With SCAN, we obtain for rutile-type tungsten(IV) oxide an electronic density of states near the Fermi level (within about 0.4 eV) of 0.291 states/eV per atom.
With r2SCAN, we obtain for neutral Pt on the Si site in LaPt₂SiZn [P4/nmm] (30-atom cell) an electronic density of states near the Fermi level (within about 0.4 eV) of 0.578 states/eV per atom.